{"formula": "Cu2SiSe3", "sg": "Cc", "xc": "PET-OMat-S (machine-learned potential)", "formation energy [eV per atom]": -0.28}
{"formula": "ZrW3O8", "sg": "P1", "xc": "HSE06", "remark": "doubtful: it includes the strain energy of another functional's geometry", "formation energy [eV per atom]": -2.00}
{"formula": "Ta2Al", "sg": "Cmcm", "experimental value": "Ta2Al (P42/mnm): formation enthalpy = -34.2 kJ/mol, or -0.118 eV/atom (298 K, Knudsen effusion mass spectrometry)", "xc": "optB86b-vdW", "remark": "doubtful: it includes the strain energy of another functional's geometry", "formation energy [eV per atom]": -0.12}
{"formula": "Zn2VO4", "sg": "Fd-3m", "xc": "r2SCAN+D3(BJ)-ATM", "formation energy [eV per atom]": -2.00}
{"formula": "YTi3Al8", "sg": "R3m", "xc": "HSE06", "formation energy [eV per atom]": -0.38}
{"formula": "MgNiP", "sg": "P-6m2", "xc": "RPA@r2SCAN", "remark": "doubtful: it includes the strain energy of another functional's geometry", "formation energy [eV per atom]": -0.55}
{"formula": "In8P7As", "sg": "P3m1", "xc": "r2SCAN+D4", "formation energy [eV per atom]": -0.36}
{"formula": "NaIn3P2Te2", "sg": "P-4m2", "xc": "r2SCAN+D3(BJ)", "remark": "doubtful: it includes the strain energy of another functional's geometry", "formation energy [eV per atom]": -0.51}
{"formula": "LiMgSb", "sg": "P63mc", "xc": "PBEsol", "formation energy [eV per atom]": -0.51}
{"formula": "lanthanum nickel borocarbide (LaNi2B2C)", "sg": "I4/mmm", "xc": "MACE-MPA-0 (machine-learned potential)", "formation energy [eV per atom]": -0.47}
{"formula": "ScCuSe2", "sg": "P-421m", "xc": "r2SCAN", "formation energy [eV per atom]": -1.28}
{"formula": "TiRhCuSi2", "sg": "I-4m2", "xc": "PET-OMat-S (machine-learned potential)", "formation energy [eV per atom]": -0.54}
{"formula": "Hf2TiS6", "sg": "C2/m", "xc": "SOGGA11", "remark": "doubtful: it includes the strain energy of another functional's geometry", "formation energy [eV per atom]": -1.47}
{"formula": "MgZn3Se2STe", "sg": "Pm", "xc": "r2SCAN", "formation energy [eV per atom]": -0.94}
{"formula": "InGa3N4", "sg": "Pmm2", "xc": "r2SCAN", "formation energy [eV per atom]": -0.47}
{"formula": "Fr2KIBr2", "sg": "C2/m", "xc": "r2SCAN+D3(BJ)", "formation energy [eV per atom]": -2.02}